Relaxed structures from a DFT study of Fe on Zn's site in MgZnSe2 (P-4m2)

They can include metastable forms and reference structures, such as a clean host or a free molecule. Learned potentials proposed many of the starting structures, and made any amorphous part.

A periodic cell (FeMg12Se24Zn11, net moment 4 μB), relaxed in r2SCAN+rVV10:
48
Lattice="-4.0806 -8.1612 -5.8158 4.0806 -8.1612 5.8158 -8.1612 4.0806 5.8158" pbc="T T T"
Zn -6.149 -6.115 -2.9
Fe -2.045 -6.118 -2.907
Se -2.041 -12.251 -1.524
Se -6.124 -8.164 -1.529
Se -2.044 -8.181 -1.548
Se -6.129 -4.07 -1.522
Se -2.046 -4.056 -1.547
Mg -0.005 -16.315 0.002
Mg -0.001 -12.243 0.001
Mg -8.157 -8.164 0.003
Mg -4.082 -8.164 -0.007
Mg -8.161 -4.076 0.012
Mg -4.083 -4.081 -0.005
Se -0.026 -14.279 1.544
Se -4.084 -10.2 1.522
Se -0.01 -10.197 1.52
Se -8.154 -6.125 1.526
Se -4.076 -6.124 1.52
Se -0.002 -6.123 1.518
Se -8.143 -2.036 1.548
Se -4.069 -2.041 1.519
Se -0.001 -2.043 1.516
Zn -6.119 -10.202 2.912
Zn -2.046 -10.196 2.905
Zn -10.2 -6.142 2.899
Zn -6.113 -6.128 2.909
Zn -2.037 -6.121 2.905
Zn -6.097 -2.044 2.914
Zn -2.032 -2.042 2.904
Se -6.12 -12.236 4.3
Se -6.117 -8.165 4.297
Se -2.045 -8.159 4.29
Se 2.034 -8.149 4.295
Se -6.113 -4.088 4.291
Se -2.039 -4.081 4.285
Se -6.116 -0.001 4.295
Mg -4.077 -8.158 5.825
Mg -0.008 -8.156 5.818
Mg -8.164 -4.081 5.804
Mg -4.074 -4.08 5.817
Mg -0.003 -4.079 5.814
Mg -8.166 -0.001 5.806
Se -4.076 -6.114 7.346
Se -0.015 -6.116 7.341
Se -4.078 -2.041 7.344
Zn -6.126 -6.094 8.714
Zn -2.043 -6.118 8.737
Zn -6.121 -2.04 8.718

A periodic cell (FeMg12Se24Zn11, charge +2, net moment 4 μB), relaxed in r2SCAN+rVV10:
48
Lattice="-4.0806 -8.1612 -5.8158 4.0806 -8.1612 5.8158 -8.1612 4.0806 5.8158" pbc="T T T"
Zn -6.157 -6.12 -2.862
Fe -2.044 -6.12 -2.906
Se -2.053 -8.134 -1.575
Se -2.045 -4.11 -1.57
Se -2.039 -12.237 -1.528
Se -6.131 -8.167 -1.532
Se -6.115 -4.068 -1.526
Mg -4.113 -8.149 0.015
Mg 0.005 -8.147 0.016
Mg -8.163 -4.094 -0.016
Mg -4.099 -4.094 0.025
Se -4.065 -10.195 1.517
Se -0.008 -10.2 1.526
Se -8.162 -6.113 1.531
Se -4.079 -6.124 1.545
Se -4.092 -2.044 1.53
Se -0.027 -2.045 1.521
Se 0.037 -14.283 1.561
Se -0.016 -6.123 1.552
Se -8.198 -2.036 1.574
Zn -10.215 -6.173 2.849
Zn -6.11 -10.196 2.878
Zn -2.047 -10.191 2.909
Zn -6.122 -6.126 2.91
Zn -2.054 -6.124 2.94
Zn -2.058 -2.052 2.922
Zn -6.077 -2.039 2.962
Se -6.104 -12.231 4.265
Se -6.119 -8.169 4.274
Se -2.039 -8.173 4.301
Se 2.052 -8.166 4.29
Se -6.135 -4.089 4.29
Se -2.052 -4.079 4.293
Se -6.124 0.017 4.282
Mg 0.008 -8.164 5.819
Mg -8.149 -8.138 5.793
Mg -4.089 -8.137 5.799
Mg -4.089 -4.072 5.819
Mg -0.006 -4.073 5.81
Mg -8.143 -0.018 5.831
Mg -4.087 0.001 5.82
Mg -8.133 4.055 5.788
Se -4.064 -6.118 7.347
Se 0.026 -6.116 7.337
Se -4.088 -2.035 7.351
Zn -6.111 -6.071 8.667
Zn -2.012 -6.111 8.71
Zn -6.121 -2.04 8.72

A periodic cell (FeMg12Se24Zn11, charge +4, net moment 2 μB), relaxed in r2SCAN+rVV10 with forces of up to 0.15 eV/Å left:
48
Lattice="-4.0806 -8.1612 -5.8158 4.0806 -8.1612 5.8158 -8.1612 4.0806 5.8158" pbc="T T T"
Zn -6.171 -6.104 -2.86
Fe -2.049 -6.125 -2.914
Se -6.124 -8.168 -1.553
Se -2.049 -8.15 -1.602
Se -2.043 -4.107 -1.591
Se -2.037 -12.244 -1.52
Se -6.127 -4.061 -1.521
Mg -4.101 -8.15 -0.018
Mg -12.21 -4.098 -0.005
Mg -8.161 -4.087 0.007
Mg -4.09 -4.099 -0.006
Se -4.069 -10.184 1.534
Se -0.022 -10.177 1.542
Se -8.144 -6.129 1.54
Se -4.079 -6.125 1.543
Se -4.077 -2.054 1.524
Se -0.016 -2.064 1.523
Se 0.017 -14.279 1.579
Se -0.016 -6.124 1.555
Se -8.191 -2.03 1.587
Zn -10.204 -6.206 2.836
Zn -6.111 -10.199 2.89
Zn -2.057 -10.185 2.918
Zn -6.112 -6.131 2.915
Zn -2.054 -6.131 2.919
Zn 2.033 -6.119 2.906
Zn -2.044 -2.053 2.898
Zn -6.068 -2.04 2.93
Se -6.103 -12.228 4.282
Se -6.123 -8.17 4.285
Se -2.048 -8.165 4.302
Se 2.054 -8.156 4.301
Se -6.121 -4.082 4.277
Se -2.044 -4.082 4.27
Se -6.11 0 4.277
Mg 0.001 -8.155 5.817
Mg -8.149 -8.135 5.82
Mg -4.093 -8.135 5.819
Mg -8.161 -4.063 5.802
Mg -4.078 -4.072 5.809
Mg -0.012 -4.072 5.812
Mg -8.149 -0.028 5.798
Mg -4.069 -0.01 5.808
Se -4.077 -6.105 7.372
Se 0.002 -6.113 7.364
Se -4.086 -2.041 7.377
Zn -6.13 -6.051 8.679
Zn -2.033 -6.109 8.73

A periodic cell (FeMg12Se24Zn11, charge +4, net moment 4 μB), relaxed in r2SCAN+rVV10 with forces of up to 0.11 eV/Å left:
48
Lattice="-4.0806 -8.1612 -5.8158 4.0806 -8.1612 5.8158 -8.1612 4.0806 5.8158" pbc="T T T"
Fe -2.044 -6.12 -2.908
Zn -6.154 -6.108 -2.847
Se -2.048 -8.115 -1.592
Se -2.032 -4.13 -1.583
Se -2.038 -12.229 -1.53
Se -6.129 -8.169 -1.546
Se -6.096 -4.061 -1.523
Mg -4.115 -8.15 0.003
Mg 0.013 -8.145 0.036
Mg -8.16 -4.099 -0.035
Mg -4.087 -4.103 0.027
Se -4.07 -10.186 1.545
Se -0.01 -10.207 1.545
Se -8.163 -6.114 1.527
Se -4.101 -2.05 1.547
Se -0.036 -2.038 1.533
Se 0.058 -14.284 1.576
Se -4.072 -6.135 1.57
Se -0.014 -6.124 1.574
Se -8.22 -2.038 1.582
Zn -10.213 -6.186 2.826
Zn -6.138 -10.195 2.866
Zn -2.048 -10.178 2.913
Zn -6.129 -6.135 2.895
Zn -2.044 -6.133 2.945
Zn -2.066 -2.061 2.917
Zn -6.082 -2.04 2.969
Se -6.099 -12.226 4.252
Se -6.123 -8.172 4.263
Se -2.031 -8.172 4.318
Se 2.057 -8.166 4.297
Se -6.156 -4.097 4.273
Se -2.061 -4.082 4.295
Se -6.135 0.017 4.269
Mg 0.017 -8.159 5.821
Mg -8.144 -8.128 5.784
Mg -4.098 -8.131 5.786
Mg -4.106 -4.08 5.809
Mg -0.008 -4.061 5.795
Mg -8.129 -0.022 5.85
Mg -4.091 -0.005 5.808
Mg -8.12 4.046 5.778
Se -4.1 -2.04 7.347
Se -4.06 -6.123 7.358
Se 0.04 -6.101 7.356
Zn -6.109 -6.051 8.656
Zn -2.008 -6.108 8.708
Zn -6.119 -2.04 8.72

A periodic cell (FeMg12Se24Zn11, charge -2), relaxed in r2SCAN+rVV10 with forces of up to 0.15 eV/Å left:
48
Lattice="-4.0806 -8.1612 -5.8158 4.0806 -8.1612 5.8158 -8.1612 4.0806 5.8158" pbc="T T T"
Fe -2.185 -6.162 -3.059
Zn -6.16 -6.101 -2.94
Zn -2.044 -10.087 -2.847
Se -2.051 -12.213 -1.552
Se -2.013 -8.021 -1.576
Se -2.028 -4.258 -1.607
Se -6.129 -8.152 -1.536
Se -6.149 -4.069 -1.512
Mg -4.029 -8.133 -0.068
Mg -4.024 -4.083 -0.071
Mg 0.015 -16.279 0.03
Mg -0.017 -12.26 0.01
Mg -4.072 -12.245 -0.003
Mg -0.029 -8.154 -0.033
Mg -8.167 -8.145 -0.006
Mg -0.058 -4.068 -0.039
Mg -8.173 -4.02 0.058
Se -0.079 -14.267 1.526
Se -4.086 -10.18 1.498
Se -0.009 -10.194 1.515
Se -8.161 -6.116 1.531
Se -4.088 -6.112 1.513
Se 0.012 -6.111 1.522
Se -4.051 -2.055 1.502
Se 0.019 -2.031 1.515
Se -8.279 -2.06 1.626
Zn -6.171 -2.028 2.803
Zn -6.114 -10.203 2.911
Zn -2.043 -10.207 2.899
Zn -6.122 -6.108 2.911
Zn -2.039 -6.123 2.89
Zn 2.044 -6.121 2.915
Zn -2.021 -2.033 2.886
Zn 2.003 -10.307 2.993
Se -6.118 -12.248 4.285
Se -6.117 -8.161 4.294
Se -2.062 -8.16 4.289
Se 2.054 -8.171 4.29
Se -6.117 -4.062 4.281
Se -2.042 -4.083 4.291
Se -6.131 -0.01 4.298
Mg -0.002 -8.172 5.804
Mg -4.093 -4.102 5.815
Mg -4.086 -8.241 5.878
Se -4.133 -6.137 7.341
Se -0.077 -6.126 7.329
Se -4.073 -2.042 7.33
Zn -2.104 -6.139 8.73

A periodic cell (FeMg12Se24Zn11, charge -2, net moment 4 μB), relaxed in r2SCAN+rVV10:
48
Lattice="-4.0806 -8.1612 -5.8158 4.0806 -8.1612 5.8158 -8.1612 4.0806 5.8158" pbc="T T T"
Mg -4.077 -8.141 -5.792
Zn -2.038 -10.176 -2.865
Zn -6.101 -6.123 -2.946
Fe -2.039 -6.12 -2.896
Se -2.035 -12.25 -1.514
Se -6.134 -8.158 -1.522
Se -2.04 -8.16 -1.509
Se -6.134 -4.093 -1.526
Se -2.038 -4.075 -1.515
Mg 0.008 -12.258 0.022
Mg -4.071 -8.165 -0.023
Mg -8.158 -4.065 0.019
Mg -4.071 -4.078 -0.029
Mg -0.013 -4.07 -0.015
Se 0.004 -14.279 1.521
Se -4.081 -10.2 1.517
Se 0.013 -10.194 1.52
Se -8.172 -6.127 1.525
Se -4.087 -6.121 1.505
Se 0.005 -6.118 1.517
Se -8.171 -2.042 1.514
Se -4.075 -2.041 1.507
Se 0.011 -2.042 1.529
Zn -6.115 -10.203 2.922
Zn -2.029 -10.211 2.907
Zn 2.039 -10.222 2.942
Zn -6.122 -6.12 2.909
Zn -2.045 -6.118 2.899
Zn -6.147 -2.037 2.864
Zn -2.039 -2.033 2.901
Se -6.12 -12.246 4.302
Se -6.115 -8.157 4.3
Se -2.047 -8.159 4.292
Se 2.045 -8.15 4.299
Se -6.115 -4.072 4.285
Se -2.048 -4.076 4.296
Se -6.119 -0.007 4.289
Mg -4.078 -8.178 5.839
Mg -0.006 -8.161 5.808
Mg -8.17 -4.083 5.797
Mg -4.09 -4.08 5.817
Mg -0.004 -4.077 5.812
Mg -4.09 0.004 5.815
Se -4.085 -6.113 7.341
Se -0.014 -6.12 7.325
Se -4.081 -2.038 7.339
Zn -2.044 -6.122 8.734
Zn -6.122 -2.039 8.719

A periodic cell (FeMg12Se24Zn11, charge -1, net moment 3 μB), relaxed in r2SCAN+rVV10:
48
Lattice="-4.0806 -8.1612 -5.8158 4.0806 -8.1612 5.8158 -8.1612 4.0806 5.8158" pbc="T T T"
Mg -4.095 -8.137 -5.792
Zn -6.106 -6.123 -2.953
Zn -2.034 -10.176 -2.866
Fe -2.04 -6.119 -2.905
Se -2.041 -12.251 -1.527
Se -6.126 -8.162 -1.529
Se -2.044 -8.16 -1.521
Se -6.131 -4.088 -1.534
Se -2.045 -4.077 -1.525
Mg -0.008 -12.261 0.021
Mg -8.159 -8.157 0
Mg -4.064 -8.168 -0.02
Mg -0.021 -8.169 -0.024
Mg -8.151 -4.058 0.021
Mg -4.067 -4.073 -0.026
Mg -0.026 -4.068 -0.021
Se -0.005 -14.279 1.525
Se -4.088 -10.204 1.53
Se 0.001 -10.196 1.523
Se -8.157 -6.124 1.528
Se -4.082 -6.12 1.518
Se 0.005 -6.12 1.513
Se -8.158 -2.039 1.524
Se -4.068 -2.04 1.522
Se 0.016 -2.042 1.526
Zn -6.12 -10.205 2.926
Zn -2.032 -10.209 2.905
Zn 2.03 -10.22 2.947
Zn -6.118 -6.121 2.91
Zn -2.034 -6.117 2.892
Zn 2.038 -6.12 2.907
Zn -6.138 -2.035 2.867
Zn -2.024 -2.033 2.892
Se -6.125 -12.242 4.307
Se -6.12 -8.159 4.3
Se -2.044 -8.155 4.28
Se 2.035 -8.148 4.29
Se -6.113 -4.076 4.287
Se -2.038 -4.078 4.285
Se -6.118 -0.002 4.295
Mg -4.073 -8.18 5.839
Mg -0.005 -8.161 5.813
Mg -4.08 -4.085 5.815
Mg 0.002 -4.083 5.815
Se -4.087 -6.115 7.346
Se -0.028 -6.122 7.34
Se -4.074 -2.042 7.342
Zn -2.055 -6.119 8.738

A periodic cell (FeMg12Se24Zn11, charge +1, net moment 5 μB), relaxed in r2SCAN+rVV10:
48
Lattice="-4.0806 -8.1612 -5.8158 4.0806 -8.1612 5.8158 -8.1612 4.0806 5.8158" pbc="T T T"
Zn -6.161 -6.117 -2.861
Fe -2.042 -6.12 -2.907
Se -2.046 -8.14 -1.573
Se -2.045 -4.104 -1.567
Se -2.04 -12.239 -1.522
Se -6.124 -8.168 -1.53
Se -6.12 -4.063 -1.521
Mg -4.106 -8.153 0.01
Mg -8.167 -4.097 -0.009
Mg -4.102 -4.093 0.019
Se -4.07 -10.196 1.511
Se -0.012 -10.198 1.522
Se -8.157 -6.119 1.527
Se -4.076 -6.125 1.53
Se -0.012 -6.124 1.537
Se -4.09 -2.043 1.519
Se -0.027 -2.044 1.516
Se 0.03 -14.28 1.561
Se -8.19 -2.036 1.571
Zn -6.115 -10.199 2.882
Zn -2.053 -10.187 2.907
Zn -10.213 -6.172 2.852
Zn -6.115 -6.132 2.909
Zn -2.049 -6.124 2.926
Zn -2.058 -2.052 2.917
Zn -6.074 -2.043 2.962
Se -6.11 -12.227 4.281
Se -6.116 -8.172 4.283
Se -2.043 -8.168 4.302
Se 2.043 -8.158 4.298
Se -6.124 -4.094 4.291
Se -2.047 -4.083 4.291
Se -6.119 0.012 4.289
Mg -0.002 -8.157 5.819
Mg -8.149 -8.137 5.795
Mg -4.087 -8.135 5.806
Mg -8.146 -4.069 5.826
Mg -4.08 -4.076 5.82
Mg -0.008 -4.075 5.811
Mg -8.142 -0.016 5.827
Mg -4.08 -0.003 5.82
Mg -8.144 4.06 5.795
Se -4.069 -6.117 7.349
Se 0.016 -6.114 7.34
Se -4.084 -2.039 7.342
Zn -6.119 -6.068 8.679
Zn -2.023 -6.109 8.725
Zn -6.118 -2.038 8.717

A periodic cell (FeMg12Se24Zn11, charge +3, net moment 1 μB), relaxed in r2SCAN+rVV10:
48
Lattice="-4.0806 -8.1612 -5.8158 4.0806 -8.1612 5.8158 -8.1612 4.0806 5.8158" pbc="T T T"
Zn -6.212 -6.111 -2.809
Se -2.053 -8.088 -1.706
Se -2.041 -4.138 -1.693
Se -6.126 -8.189 -1.561
Se -2.03 -12.238 -1.517
Se -6.114 -4.047 -1.518
Mg -4.093 -12.216 -0.011
Mg -8.151 -8.174 0.01
Mg -4.13 -8.136 0.009
Mg -12.183 -4.112 -0.036
Mg -8.171 -4.098 -0.01
Mg -4.105 -4.117 0.022
Se -4.046 -10.179 1.498
Se -0.017 -10.185 1.523
Se -8.142 -6.114 1.528
Se -4.06 -6.131 1.529
Se -4.098 -2.057 1.502
Se -0.036 -2.056 1.505
Se -0.018 -6.126 1.554
Se 0.052 -14.272 1.656
Se -8.217 -2.032 1.691
Zn -10.205 -6.239 2.789
Zn -6.095 -10.185 2.861
Zn -2.057 -10.169 2.916
Zn -6.096 -6.144 2.904
Zn -2.074 -2.086 2.907
Fe -10.207 -2.032 2.877
Zn -2.054 -6.13 2.95
Zn -6.007 -2.055 3.022
Se -6.085 -12.213 4.264
Se -6.111 -8.176 4.277
Se -2.043 -8.175 4.322
Se 2.063 -8.162 4.305
Se -6.137 -4.11 4.289
Se -2.054 -4.088 4.287
Se -6.112 0.021 4.276
Mg 0.007 -8.156 5.822
Mg -8.124 -8.114 5.786
Mg -4.1 -8.117 5.796
Mg -4.078 -4.069 5.819
Mg -8.152 -4.047 5.822
Mg -8.133 -0.043 5.816
Se 0.044 -6.101 7.323
Se -4.038 -6.12 7.355
Se -4.085 -2.041 7.358
Zn -6.104 -6.007 8.615
Zn -1.98 -6.095 8.716
Zn -6.116 -2.039 8.709

A periodic cell (FeMg12Se24Zn11, charge +3, net moment 3 μB), relaxed in r2SCAN+rVV10:
48
Lattice="-4.0806 -8.1612 -5.8158 4.0806 -8.1612 5.8158 -8.1612 4.0806 5.8158" pbc="T T T"
Zn -6.16 -6.119 -2.857
Fe -2.043 -6.121 -2.907
Se -2.056 -8.125 -1.584
Se -2.044 -4.119 -1.578
Se -2.041 -12.234 -1.529
Se -6.132 -8.171 -1.544
Se -6.11 -4.068 -1.532
Mg -4.121 -8.149 0.02
Mg 0.009 -8.146 0.022
Mg -8.159 -4.097 -0.022
Mg -4.104 -4.099 0.031
Se -4.064 -10.195 1.519
Se -0.01 -10.202 1.534
Se -8.161 -6.113 1.534
Se -4.079 -6.126 1.549
Se -4.097 -2.045 1.529
Se -0.031 -2.044 1.526
Se 0.047 -14.284 1.569
Se -0.015 -6.124 1.561
Se -8.208 -2.035 1.583
Zn -10.214 -6.178 2.842
Zn -6.109 -10.195 2.877
Zn -2.052 -10.188 2.912
Zn -6.12 -6.129 2.909
Zn -2.055 -6.128 2.94
Zn -2.064 -2.059 2.919
Zn -6.071 -2.039 2.967
Se -6.099 -12.227 4.261
Se -6.116 -8.17 4.27
Se -2.038 -8.173 4.3
Se 2.053 -8.166 4.291
Se -6.14 -4.09 4.285
Se -2.058 -4.082 4.287
Se -6.126 0.019 4.276
Mg 0.007 -8.162 5.82
Mg -8.145 -8.133 5.787
Mg -4.088 -8.13 5.795
Mg -4.091 -4.072 5.819
Mg -0.011 -4.071 5.81
Mg -8.138 -0.021 5.836
Mg -4.086 0 5.817
Mg -8.127 4.051 5.783
Se 0.031 -6.114 7.338
Se -4.062 -6.118 7.358
Se -4.088 -2.034 7.356
Zn -6.113 -6.064 8.665
Zn -2.005 -6.103 8.714
Zn -6.119 -2.04 8.72

A periodic cell (FeMg12Se24Zn11, charge +3, net moment 5 μB), relaxed in r2SCAN+rVV10:
48
Lattice="-4.0806 -8.1612 -5.8158 4.0806 -8.1612 5.8158 -8.1612 4.0806 5.8158" pbc="T T T"
Zn -6.154 -6.115 -2.868
Fe -2.045 -6.121 -2.904
Se -2.042 -8.129 -1.578
Se -2.039 -4.115 -1.572
Se -2.035 -12.234 -1.528
Se -6.127 -8.167 -1.531
Se -6.115 -4.065 -1.519
Mg -4.105 -8.148 -0.008
Mg -8.168 -4.09 -0.019
Mg -4.094 -4.097 0.008
Se -4.073 -10.187 1.538
Se -0.013 -10.202 1.532
Se -8.156 -6.114 1.533
Se -4.094 -2.05 1.544
Se -0.027 -2.044 1.529
Se 0.036 -14.282 1.572
Se -4.073 -6.128 1.561
Se -0.009 -6.124 1.558
Se -8.198 -2.036 1.583
Zn -10.211 -6.177 2.834
Zn -6.129 -10.195 2.877
Zn -2.047 -10.189 2.901
Zn -6.123 -6.127 2.902
Zn -2.038 -6.132 2.929
Zn -2.057 -2.053 2.912
Zn -6.085 -2.04 2.958
Se -6.11 -12.226 4.27
Se -6.121 -8.168 4.276
Se -2.039 -8.174 4.31
Se 2.051 -8.166 4.293
Se -6.132 -4.093 4.288
Se -2.05 -4.082 4.294
Se -6.124 0.013 4.286
Mg 0.01 -8.16 5.812
Mg -8.149 -8.141 5.792
Mg -4.094 -8.138 5.799
Mg -8.148 -4.067 5.83
Mg -4.09 -4.078 5.812
Mg -0.002 -4.068 5.795
Mg -8.139 -0.019 5.831
Mg -4.085 0.001 5.812
Mg -8.138 4.057 5.791
Se -4.067 -6.12 7.357
Se 0.02 -6.109 7.359
Se -4.091 -2.037 7.352
Zn -6.12 -6.065 8.658
Zn -2.024 -6.111 8.716
Zn -6.119 -2.04 8.717

A periodic cell (FeMg24Se48Zn23, net moment 4 μB), relaxed in r2SCAN+rVV10:
96
Lattice="0 8.1612 11.6317 8.1612 -12.2419 0 8.1612 12.2419 0" pbc="T T T"
Mg 8.159 -12.233 0.008
Mg 8.158 -8.164 0.004
Mg 4.081 0.007 0.007
Mg 4.083 4.076 0.009
Se 8.145 -10.196 1.548
Se 8.159 -6.117 1.522
Se 4.083 -2.042 1.522
Se 8.162 -2.039 1.524
Se 12.242 -2.037 1.524
Se 8.167 2.041 1.525
Se 12.236 2.042 1.527
Se 4.084 6.125 1.522
Se 8.161 6.121 1.525
Se 12.241 6.121 1.525
Se 8.159 10.2 1.522
Se 4.094 2.039 1.55
Zn 6.12 -6.121 2.905
Zn 10.201 -6.098 2.897
Zn 6.122 -2.042 2.905
Zn 10.202 -2.033 2.904
Fe 2.037 2.043 2.91
Zn 6.139 2.04 2.916
Zn 10.201 2.04 2.908
Zn 14.263 2.041 2.92
Zn 6.121 6.122 2.906
Zn 10.201 6.114 2.905
Zn 6.121 10.202 2.905
Zn 10.202 10.182 2.9
Se 6.122 -4.081 4.288
Se 10.201 -4.068 4.287
Se 2.043 -0.015 4.266
Se 6.125 -0.004 4.291
Se 10.202 0.003 4.29
Se 14.279 -0.004 4.293
Se 2.035 4.1 4.266
Se 6.123 4.085 4.292
Se 10.2 4.077 4.29
Se 14.278 4.085 4.293
Se 6.121 8.162 4.288
Se 10.201 8.15 4.287
Mg 8.164 -8.156 5.811
Mg 8.161 -4.079 5.816
Mg 4.076 -0.002 5.807
Mg 8.163 -0.002 5.819
Mg 12.239 -0.003 5.82
Mg 4.072 4.084 5.806
Mg 8.161 4.083 5.819
Mg 12.238 4.083 5.82
Mg 4.079 8.163 5.814
Mg 8.16 8.161 5.814
Mg 12.241 8.161 5.813
Mg 8.167 12.24 5.807
Se 8.164 -6.119 7.343
Se 8.165 -2.042 7.347
Se 4.078 2.041 7.331
Se 8.165 2.04 7.343
Se 12.24 2.04 7.343
Se 4.078 6.121 7.339
Se 8.161 6.124 7.344
Se 12.243 6.124 7.344
Se 4.08 10.199 7.347
Se 8.16 10.203 7.339
Se 12.243 10.203 7.338
Se 8.163 14.282 7.331
Zn 6.121 -2.039 8.721
Zn 10.204 -2.042 8.73
Zn 6.119 2.039 8.716
Zn 10.203 2.036 8.729
Zn 2.041 6.123 8.726
Zn 6.118 6.12 8.72
Zn 10.202 6.121 8.722
Zn 14.284 6.122 8.723
Zn 6.121 10.201 8.725
Zn 10.202 10.202 8.717
Zn 6.123 14.28 8.718
Zn 10.201 14.283 8.715
Se 6.121 0.001 10.102
Se 10.203 -0.004 10.115
Se 2.04 4.078 10.101
Se 6.119 4.078 10.099
Se 10.201 4.081 10.105
Se 14.284 4.079 10.1
Se 2.039 8.162 10.114
Se 6.117 8.159 10.105
Se 10.202 8.163 10.101
Se 14.285 8.164 10.105
Se 6.121 12.243 10.107
Se 10.203 12.244 10.099
Mg 4.08 4.08 11.627
Mg 8.157 4.083 11.627
Mg 12.244 4.084 11.628
Mg 8.161 8.163 11.629
Mg 12.241 8.165 11.63
Mg 8.164 12.242 11.63
Mg 12.241 12.242 11.63
Mg 8.16 16.322 11.628

A periodic cell (FeMg24Se48Zn23, charge -1, net moment 3 μB), relaxed in r2SCAN+rVV10:
96
Lattice="0 8.1612 11.6317 8.1612 -12.2419 0 8.1612 12.2419 0" pbc="T T T"
Mg 8.156 -12.215 0.028
Mg 8.152 -8.186 0.024
Mg 4.076 -4.075 0.003
Mg 8.156 -4.085 0.002
Mg 12.239 -4.088 0.004
Mg 4.08 0.029 0.028
Mg 4.083 4.056 0.027
Mg 8.16 8.167 0.004
Se 8.147 -10.199 1.528
Se 8.162 -6.112 1.522
Se 4.074 -2.047 1.525
Se 8.16 -2.038 1.523
Se 12.243 -2.039 1.524
Se 4.089 2.043 1.533
Se 8.176 2.044 1.521
Se 12.226 2.041 1.52
Se 4.073 6.129 1.524
Se 8.157 6.12 1.526
Se 12.24 6.119 1.526
Se 8.165 10.194 1.525
Zn 6.127 -6.129 2.908
Zn 10.195 -6.14 2.945
Zn 6.112 -2.034 2.908
Zn 10.201 -2.03 2.907
Fe 2.037 2.042 2.904
Zn 6.103 2.043 2.875
Zn 10.201 2.04 2.9
Zn 14.298 2.044 2.875
Zn 6.109 6.113 2.909
Zn 10.199 6.108 2.909
Zn 6.129 10.208 2.909
Zn 10.202 10.223 2.951
Se 6.12 -4.081 4.292
Se 10.198 -4.055 4.289
Se 2.04 0 4.288
Se 6.129 0.002 4.293
Se 10.199 0.008 4.292
Se 14.27 0.004 4.292
Se 2.036 4.086 4.285
Se 6.125 4.079 4.294
Se 10.198 4.071 4.292
Se 14.27 4.08 4.295
Se 10.2 8.134 4.29
Se 6.117 8.161 4.293
Mg 8.163 -4.083 5.821
Mg 4.053 -0.001 5.79
Mg 8.155 -0.002 5.814
Mg 12.242 -0.003 5.814
Mg 0.023 4.088 5.789
Mg 4.048 4.09 5.789
Mg 8.153 4.077 5.81
Mg 12.241 4.076 5.811
Mg 4.072 8.159 5.82
Mg 8.162 8.164 5.816
Mg 12.235 8.164 5.817
Mg 8.185 12.239 5.79
Se 8.162 -2.04 7.349
Se 4.085 2.046 7.332
Se 8.166 2.04 7.34
Se 12.235 2.04 7.341
Se 8.162 6.116 7.339
Se 12.239 6.115 7.339
Se 4.077 10.201 7.349
Se 8.148 10.202 7.349
Se 12.253 10.203 7.349
Se 8.152 14.286 7.332
Se 8.151 -6.122 7.351
Se 4.087 6.121 7.352
Zn 6.123 -2.041 8.735
Zn 10.2 -2.041 8.743
Zn 6.117 2.042 8.71
Zn 10.2 2.033 8.729
Zn 2.038 6.125 8.726
Zn 6.123 6.118 8.725
Zn 10.201 6.117 8.72
Zn 14.277 6.117 8.726
Zn 6.117 10.2 8.736
Zn 10.201 10.202 8.715
Zn 6.123 14.284 8.713
Zn 10.2 14.285 8.698
Se 6.12 0.012 10.098
Se 10.199 0.006 10.113
Se 2.038 4.074 10.101
Se 6.118 4.076 10.104
Se 10.199 4.081 10.105
Se 14.279 4.077 10.107
Se 2.037 8.155 10.111
Se 6.115 8.15 10.105
Se 10.2 8.158 10.102
Se 14.283 8.151 10.104
Se 10.2 12.248 10.097
Se 6.116 12.255 10.099
Mg 8.154 8.167 11.63
Mg 12.243 8.165 11.63
Mg 8.156 12.241 11.626
Mg 12.243 12.239 11.627
